First-principles data

We ran HSE06-D3(BJ) on r2SCAN+rVV10 geometries on a bilayer of α-In2Se3-type Al2Te3 (fourfold side down) in AbBcA AcCbA stacking (sites lettered from the bottom, anions in capitals) (remark: not checked against measurements; rough, as the gap is nearly or fully closed; sensitive to the layer spacing, which this method didn't relax) and found that its relative energy with respect to AbBcA BaAcB stacking is 147.13 meV per unit cell.